Calculated properties

Formula  Space group  Functional  Remark  ΔHf [eV per atom]  observed
SiGeN2O  P21  SevenNet-0 (machine-learned potential)  -  -1.1  -
NaAl₂BiO₆  R3  r2SCAN+D3(BJ)-ATM  -  -2.2  -
ordered Hf₀.₅Zr₀.₅Ag  P4mm  PET-OMAD-S (machine-learned potential)  -  -0.2  -
Mn6Mo2W  Fmmm  r2SCAN+rVV10  doubtful  0.1  -
Ca2Ga2Se5  P-3m1  rev-vdW-DF2  -  -1.2  -
BaIr  R-3m  LAK  -  -0.4  -
Ga3AlP4  P3m1  r2SCAN+D3(BJ)  -  -0.6  -
Cd₂PtO₄  Pbam  DFT (r2SCAN)  -  -1.1  -
HfTaNb  P3m1  hybrid DFT (HSE06)  doubtful: it includes the strain energy of another functional's geometry  0.1  -
TlCu₃O₂  P2  DFT (r2SCAN)  -  -0.5  -
YNi₂Zn  P6₃/mmc  DFT-LDA  doubtful: it includes the strain energy of another functional's geometry  -0.4  -
Zr₄InO₂S  P-6m2  DFT-LDA  -  -1.9  -
strontium aluminum niobate  I4/m  DFT (r2SCAN)  doubtful  -3.3  -
IrIn₂  P4/mmm  DFT (r2SCAN)  -  -0.2  -
PtAu₂In  P4/mmm  DFT-LDA  doubtful: it includes the strain energy of another functional's geometry  -0.2  -
CaMgLuWO₆  Cm  hybrid DFT (HSE06)  -  -2.7  -
LaCu₂Al  R-3m  DFT (PBEsol)  -  -0.3  -
rhombohedral LaAlO3  R-3c  DFT (PBEsol)  -  -3.4  formation enthalpy = -3588 kJ/mol for La2Al2O6 (298 K)
LaCu₂Zn₃  P6/mmm  SevenNet-l3i5 (machine-learned potential)  -  -0.3  -
ScRhCuAu  Pmmm  hybrid DFT (HSE06)  doubtful: it includes the strain energy of another functional's geometry  -0.7  -
Cd₂OSe  I-42d  hybrid DFT (HSE06)  -  -0.8  -
ordered Mg₀.₂₅Hg₀.₇₅Se₀.₂₅Te₀.₇₅  R3m  PET-MAD-S 1.6 (machine-learned potential)  -  -0.4  -
ordered In₀.₂Ga₀.₂Al₀.₆P  Imm2  DFT (r2SCAN)  -  -0.6  -
Ag₂RhO₂F  P-3m1  DFT (PBEsol)  -  -0.6  -
PtCuSbS2  Cmc21  hybrid DFT (HSE06)  doubtful: it includes the strain energy of another functional's geometry  -0.5  -
ordered Ta₀.₅Nb₀.₅Ni₂Al₃  I4/mmm  DFT (PBEsol)  -  -0.5  -
MgAlGaO4  Cmc21  MACE-MPA-0+D3(BJ) (machine-learned potential)  -  -2.7  -
PtSnTe3S  P3m1  rev-vdW-DF2  -  -0.3  -
NbZr₅N₆  P4/mmm  hybrid DFT (HSE06)  -  -1.7  -
Pd₄SnBi  F-43m  PET-MAD-S 1.6 (machine-learned potential)  -  -0.1  -
ordered Zr₀.₅Ti₀.₅As  P-6m2  DFT (PBEsol)  -  -1.1  -
ordered NaBeAs₀.₅P₀.₅  Imma  DFT (r2SCAN)  -  -0.5  -